{"formula": "tetragonal Al4Ni2PtRu", "sg": "#99", "case": "neutral point defect V_Pt, relative to the pure elements, supercell of 32 atoms", "xc": "DFT-HSE06", "remark": "doubtful: it includes the strain energy of another functional's geometry", "formation energy E_f [eV]": 2.11}
{"formula": "trigonal AlPtTh", "sg": "#157", "case": "neutral point defect V_Pt (6-fold site), relative to the pure elements, supercell of 54 atoms", "xc": "DFT-r2SCAN", "formation energy E_f [eV]": 4.49}
{"formula": "NbCu2", "sg": "P63/mmc", "case": "neutral Cu vacancy (site 2 of 2), 36-atom cell, Cu-rich", "xc": "DFT-r2SCAN", "formation energy E_f [eV]": 1.79}
{"formula": "monoclinic GaIn5P4Sb2", "sg": "#8", "case": "neutral point defect Sb_In (site 3 of 5), relative to the pure elements, supercell of 36 atoms", "xc": "r²SCAN+D4", "remark": "doubtful: it includes the strain energy of another functional's geometry", "formation energy E_f [eV]": 2.02}
{"formula": "tetragonal AlZn3Cu4Ca2", "sg": "#115", "case": "neutral point defect V_Zn (5-fold site), relative to the pure elements, supercell of 30 atoms", "xc": "WC", "remark": "doubtful: it includes the strain energy of another functional's geometry", "formation energy E_f [eV]": 1.33}
{"formula": "Ni6Sb", "sg": "P4/mmm", "case": "neutral Ni-on-Sb antisite, 28-atom cell, Sb-rich", "xc": "DFT-r2SCAN", "formation energy E_f [eV]": 1.57}
{"formula": "rhombohedral TaLi3SSe3", "sg": "#160", "case": "neutral point defect V_S, relative to the pure elements, supercell of 32 atoms", "xc": "DFT-r2SCAN", "formation energy E_f [eV]": 4.38}
{"formula": "zircon-type ScAsO4", "sg": "I41/amd", "case": "neutral O vacancy, 36-atom cell, from the pure elements", "xc": "MACE-MPA-0 (machine-learned potential)", "formation energy E_f [eV]": 2.20}